DFT results

Task: estimate the DFT-r2SCAN result for the ordered Sn0.1Si0.9 (110) surface in C2/m, #12.
Answer: γ_surf 1.28 J/m2

Q: What does DFT-r2SCAN give for the SnLa2O (112) surface in I-42d, #122?
A: The γ_surf is 0.63 J/m2.

Q: What does DFT-r2SCAN give for the Ni2Ta3Hf (010) surface in Fmm2, #42 (spin polarization neglected)?
A: The γ_surf is 2.66 J/m2.

Task: estimate the DFT-r2SCAN result for the ordered Zn2Ga0.5Al2.5S6 (001) surface in P1, #1 (remark: may be polar).
Answer: γ_surf 0.60 J/m2

Q: What does DFT-r2SCAN give for the (01-12) surface of PbGe51 in R3 (remark: perhaps lowered by a distortion)?
A: The γ_surf is 0.96 J/m2.

Q: What does r2SCAN+rVV10 give for the (110) surface of AcO in F-43m?
A: The γ_surf is 0.47 J/m2.

Task: estimate the DFT-r2SCAN result for the TaGaPb2O6 (01-12) surface in R3, #146.
Answer: γ_surf 0.95 J/m2

Task: estimate the DFT-r2SCAN result for the Pd6Co2Fe (2-1-11) surface in P-31m, #162.
Answer: γ_surf 1.53 J/m2

Q: What does r2SCAN+rVV10 give for the (110) surface of PtTl2 in I4/mcm?
A: The γ_surf is 0.64 J/m2.

Measurements on CaCO3 (R-3c) find a surface energy of 0.23 J/m² (single crystal, solid-vapour).
Task: estimate the DFT-r2SCAN result for the aragonite calcium carbonate (011) surface.
Answer: γ_surf 0.56 J/m2

Q: What does DFT-r2SCAN give for the Ga2Nd2SrO7 (31-1) surface in P1, #1?
A: The γ_surf is 1.35 J/m2.

Q: What does r2SCAN+rVV10 give for the (11-2) facet of aluminum telluride (Al2Te3) in Cc, #9?
A: The γ_surf is 0.51 J/m2.

Q: What does DFT-r2SCAN give for the Zn2CdS3 (110) surface in Cmc21, #36?
A: The γ_surf is 0.47 J/m2.

Task: estimate the DFT-PBEsol result for the (211) facet of zirconium diantimonide (ZrSb2) in I4/mcm, #140.
Answer: γ_surf 1.15 J/m2

Task: estimate the DFT-r2SCAN result for the Rh3Ni2Ca (10-10) surface in P6/mmm, #191 (spin polarization neglected).
Answer: γ_surf 1.87 J/m2

Q: What does DFT-r2SCAN give for the SnTiBa2O6 (210) surface in Fm-3m, #225 (alternative termination) (remark: may be polar)?
A: The γ_surf is 1.48 J/m2.

Task: estimate the DFT-r2SCAN result for the (015) surface of TaMoB2 in Amm2.
Answer: γ_surf 3.31 J/m2

Task: estimate the DFT-PBEsol result for the AlBeCo2 (100) surface in Fm-3m, #225 (spin polarization neglected).
Answer: γ_surf 3.01 J/m2

Task: estimate the RPBE result for the (130) surface of CoPd in Cmcm.
Answer: γ_surf 1.45 J/m2

Q: What does r2SCAN+U give for the (11-23) surface of Ca4Fe14O25 in R32?
A: The γ_surf is 1.29 J/m2.

Task: estimate the DFT-r2SCAN result for the (100) surface of IrCd4 in Im-3m.
Answer: γ_surf 0.94 J/m2

Task: estimate the DFT-r2SCAN result for the ThCo2PrLaSrO8 (113) surface in Cm, #8 (remark: may be polar).
Answer: γ_surf 0.95 J/m2

Q: What does r2SCAN+rVV10 give for the (111) facet of fluorosulfuryl azide (N3SO2F) in Cc, #9?
A: The γ_surf is 0.13 J/m2.

Q: What does r2SCAN+rVV10 give for the Ga2BeTe4 (101) surface in I-4, #82 (remark: may be polar)?
A: The γ_surf is 0.52 J/m2.